Computed values

crystal, space group, method, K_0 [GPa]
Ba2CdCaSe4, P2/m, SevenNet-l3i5 (machine-learned potential), 42